OH on TiN(111) terminated by a complete O layer in the following N positions, with H on one third of the O, coverage 1.08 per nm², intact by RPA@PBEsol//r2SCAN+rVV10 (remark: not checked against measurements; an idealized termination; at best metastable, as a reacted form is lower in r2SCAN+rVV10; a bond of the surface opens) -> electronic adsorption energy ΔE_ads, exothermic negative -2.55 eV
pyrrole adsorbed on Si(100)-(2×1), with one OH and one H on each dimer, and every OH on the same side of the row, coverage 0.85 per nm², intact by rev-vdW-DF2//r2SCAN+rVV10 (remark: not checked against measurements) -> electronic adsorption energy ΔE_ads, exothermic negative -0.58 eV
CF3 adsorbed on Ru(0001)-(2×2)-O with 0.25 ML O in hcp hollows, coverage 0.99 per nm², intact by rev-vdW-DF2 (remark: not checked against measurements) -> electronic adsorption energy ΔE_ads, exothermic negative -2.20 eV
RuCp2 adsorbed on fluorinated monoclinic ZrO2(-111), with 18.0 F per nm², coverage 0.75 per nm², intact by ωB97M-V//r2SCAN+rVV10 (remark: not checked against measurements; the surface is metastable, as it has a lower form; a bond of the surface opens) -> electronic adsorption energy ΔE_ads, exothermic negative -0.65 eV
Si2Cl6 adsorbate on hexagonal La2O3(0001) bearing 10.0 OH per nm² from hydroxylation, coverage 0.83 per nm², intact by ωB97M-V//r2SCAN+rVV10 (remark: not checked against measurements; one of several forms of this termination; the surface is metastable, as it has a lower form; at best metastable, as a reacted form is lower in r2SCAN+rVV10; a bond of the surface opens) -> electronic adsorption energy ΔE_ads, exothermic negative -2.67 eV
P(OMe)3 adsorbed on α-cristobalite SiO2(101) with 4.9 single silanols per nm², coverage 0.61 per nm², intact by RPBE-D3//r2SCAN+rVV10 (remark: the same calculation in r2SCAN+rVV10 missed its lab check) -> electronic adsorption energy ΔE_ads, exothermic negative -0.74 eV
SiHI3* on the Si-terminated RhSi(011) surface (MnP structure type, axes b < a < c) by rev-vdW-DF2 (remark: this method missed its lab check; some starts fell apart, so it may be short-lived) -> adsorbate binding energy (negative = attractive) -0.88 eV, formation energy E_f with respect to gaseous HI, SiH4 and H2 -2.89 eV
Hf(OMe)4 adsorbed on β-Si3N4(0001) with 6.0 F and 6.0 NH per nm², coverage 0.67 per nm², intact by HSE06-D3//r2SCAN+rVV10 (remark: not checked against measurements; counts from the monomer, though the vapour can be largely dimers; at best metastable, as a reacted form is lower in r2SCAN+rVV10) -> electronic adsorption energy ΔE_ads, exothermic negative -0.88 eV
HF adsorbate on a fluorinated α-Al2O3(0001) slab, 15.3 bridging F atoms/nm², coverage 0.73 per nm², intact by RPBE-D3//r2SCAN+rVV10 (remark: not checked against measurements) -> electronic adsorption energy ΔE_ads, exothermic negative -0.14 eV
AlH3(N(CH3)3) adsorbed on Al-terminated θ-CuAl2(001) precovered with 1.1 acac per nm², 1.83 nm² cell, acac: acetylacetonate by rev-vdW-DF2 (remark: this method missed its lab check on clean surfaces) -> adsorbate binding energy (negative = attractive) -1.65 eV
H2* on Si-terminated PtSi(011) (setting with b < a < c) by rev-vdW-DF2 (remark: this method missed its lab check) -> adsorbate binding energy (negative = attractive) -0.05 eV
HfCl4(ads) on bare cubic-phase TaN(100), distorted, coverage 0.65 per nm², intact by rev-vdW-DF2 (remark: the same calculation in r2SCAN+rVV10 missed its lab check; the thin slab distorts; the surface is metastable, as it has a lower form) -> electronic adsorption energy ΔE_ads, exothermic negative -3.69 eV
SiH4 adsorbed on the Co/Si-terminated CoSi(100) surface by r2SCAN+rVV10//rev-vdW-DF2 (remark: the same calculation in rev-vdW-DF2 missed its lab check; the slab's lower magnetic state isn't used) -> adsorbate binding energy (negative = attractive) -1.32 eV
HCl on 1 ML OH-capped 4H-SiC(0001) (one OH atop each top Si), coverage 1.02 per nm², intact by ωB97M-V//r2SCAN+rVV10 (remark: not checked against measurements; an idealized termination) -> electronic adsorption energy ΔE_ads, exothermic negative -0.29 eV
SiBr4 adsorbed on the amorphous HfO2 surface carrying 6.7 OH per square nanometre, coverage 0.84 per nm², intact by RPBE-D3//r2SCAN+rVV10 (remark: not checked against measurements; one small patch, and a learned potential made the glass; at best metastable, as a reacted form is lower in r2SCAN+rVV10) -> electronic adsorption energy ΔE_ads, exothermic negative -1.06 eV
CH3CHCH2 adsorbate on Ir(111) by rev-vdW-DF2 (remark: this method missed its lab check) -> adsorbate binding energy (negative = attractive) -1.36 eV, formation energy w.r.t. CH4(g) + H2(g) 1.47 eV
NH2 adsorbed on fluorinated β-Ga2O3(010), with 2.9 terminal F and 8.7 bridging F per nm², coverage 0.73 per nm², intact by rev-vdW-DF2//r2SCAN+rVV10 (remark: not checked against measurements; the surface is metastable, as it has a lower form) -> electronic adsorption energy ΔE_ads, exothermic negative -1.63 eV
SiH2(NHtBu)2 adsorbed on a free monolayer of h-BN, coverage 0.74 per nm², intact by r2SCAN+rVV10 (remark: not checked against measurements) -> electronic adsorption energy ΔE_ads, exothermic negative -0.62 eV
CH3 on CsCl-type RuSi(110) terminated by both Ru and Si by r2SCAN+rVV10//rev-vdW-DF2 (remark: the same calculation in rev-vdW-DF2 missed its lab check) -> adsorbate binding energy (negative = attractive) -1.68 eV, formation energy w.r.t. CH4(g) + H2(g) 0.66 eV
(1,5-cyclooctadiene)dimethylplatinum adsorbed on bare Cu(111), coverage 1.14 per nm², intact by vdW-DF2 (remark: the same calculation in r2SCAN+rVV10 missed its lab check) -> electronic adsorption energy ΔE_ads, exothermic negative -0.71 eV
HfCl4 on an initially clean (110) surface of GaSb, coverage 0.63 per nm², intact by r2SCAN+rVV10 in VASP (remark: this method missed its lab check) -> electronic adsorption energy ΔE_ads, exothermic negative -1.00 eV
SiCl4 adsorbed on bare zinc-blende ZnS(110), coverage 0.82 per nm², intact by RPBE-D3//r2SCAN+rVV10 (remark: the same calculation in r2SCAN+rVV10 missed its lab check; at best metastable, as a reacted form is lower in r2SCAN+rVV10) -> electronic adsorption energy ΔE_ads, exothermic negative -0.41 eV
aniline adsorbed on bare AlN(10-10), coverage 1.08 per nm², intact by ωB97M-V//r2SCAN+rVV10 (remark: not checked against measurements) -> electronic adsorption energy ΔE_ads, exothermic negative -2.44 eV
Ti(NMe2)4 adsorbed on bare Ni(111), coverage 1.20 per nm², intact by r2SCAN+rVV10 (remark: this method missed its lab check) -> electronic adsorption energy ΔE_ads, exothermic negative -2.46 eV
HfCp2Cl2 adsorbed on Mo(110), with half a layer of O in threefold hollows (2×1), coverage 0.89 per nm², intact by r2SCAN+rVV10 (remark: not checked against measurements) -> electronic adsorption energy ΔE_ads, exothermic negative -1.89 eV
surface-bound HCHO on (210)-oriented HfSi (silicon termination, axial lengths b < c < a) by r2SCAN+rVV10//rev-vdW-DF2 (remark: the same calculation in rev-vdW-DF2 missed its lab check) -> adsorbate binding energy (negative = attractive) -2.08 eV, formation energy E_f with respect to gaseous CH4, H2O and H2 0.53 eV
atomic Cl adsorbed on Si-terminated CoSi2(111) precovered with 16.1 Si per nm², 1.12 nm² cell by rev-vdW-DF2 (remark: this method missed its lab check on clean surfaces) -> adsorbate binding energy (negative = attractive) -3.54 eV, ΔΔE_ads vs. clean surface (positive = weaker binding) -0.32 eV
C2H6 adsorbate on the clean (110) face of rutile-structured TiO2, coverage 0.87 per nm², intact by r2SCAN+rVV10 (remark: depends on the slab's thickness) -> electronic adsorption energy ΔE_ads, exothermic negative -0.46 eV
adsorbed SiF2 on unpassivated Ge(100) with a p(2×2) buckled-dimer reconstruction, coverage 0.78 per nm², intact by RPBE-D3//r2SCAN+rVV10 (remark: the same calculation in r2SCAN+rVV10 missed its lab check) -> electronic adsorption energy ΔE_ads, exothermic negative -1.48 eV
IrF5* on Si-terminated IrSi(011) (setting with b < a < c) by rev-vdW-DF2 (remark: this method missed its lab check; some starts fell apart, so it may be short-lived) -> adsorbate binding energy (negative = attractive) -5.73 eV, formation energy with Ir(s), HF(g) and H2(g) as reference states 0.59 eV
CO on the γ-TiAl(110) surface terminated by Al by rev-vdW-DF2 (remark: this method missed its lab check) -> adsorbate binding energy (negative = attractive) -1.60 eV, formation energy E_f with respect to gaseous CH4, H2O and H2 1.15 eV
adsorbed N atom on the bare (111) surface of rhodium, coverage 1.01 per nm² by vdW-DF2 (remark: the same calculation in r2SCAN+rVV10 missed its lab check) -> electronic adsorption energy ΔE_ads, exothermic negative -5.16 eV, adsorption energy E_ads, with ½ E(N2) as the adsorbate reference -0.04 eV